First-principles data

Task: estimate the r²SCAN+D3(BJ) result for a two-dimensional structure of MgAl2Se4 (R-3m, No. 166) (number of layers: 1).
Answer: valence band maximum below the vacuum level 5.2 eV

Task: estimate the LDA result for the (11-20) facet of Pb2CdSnSe4 (R3m, No. 160) (4.2 Å thin film).
Answer: valence band maximum below the vacuum level 5.1 eV

Q: What does HSEsol give for the (010) facet of Ge2Sb2SeTe4 (Cm, No. 8) (5.9 Å thin film)?
A: The valence band maximum below the vacuum level is 5.0 eV.

Q: What does r²SCAN+D3(BJ) give for a two-dimensional structure of ordered SnS0.5Se1.5 (Cm, No. 8) (number of layers: 1) (remark: doubtful)?
A: The valence band maximum below the vacuum level is 6.3 eV.

Task: estimate the PBEsol result for the (010) surface of Mg3SeTe2 (Cc) (6.7 Å film).
Answer: valence band maximum below the vacuum level 5.6 eV

Task: estimate the HSE06 result for V(Ra)[0] in a sheet of RaGa2Br6 (calculated in a cell of 36 atoms).
Answer: valence band maximum below the vacuum level 6.4 eV

Task: estimate the HSE06 result for the (100) facet of potassium cuprate(III) (Cmcm, No. 63) (11.2 Å thin film).
Answer: valence band maximum below the vacuum level 5.0 eV

Task: estimate the HSE12 result for the (110) surface of CdZnTe2 (Pmc21) (11.5 Å film).
Answer: valence band maximum below the vacuum level 5.9 eV

Task: estimate the r2SCAN result for the (001) surface of Sc2Se3 (Fddd) (11.4 Å film).
Answer: valence band maximum below the vacuum level 5.6 eV

Task: estimate the HISS result for the (001) facet of CdSnGe2O6 (C2/c, No. 15) (7.9 Å thin film).
Answer: valence band maximum below the vacuum level 6.1 eV

Task: estimate the GAM result for the (11-20) surface of Ge3Si2C (P3m1) (3.7 Å film).
Answer: valence band maximum below the vacuum level 4.7 eV

Task: estimate the PBEsol result for the (010) facet of Ga3P2As (Cc, No. 9) (17.5 Å thin film).
Answer: valence band maximum below the vacuum level 5.1 eV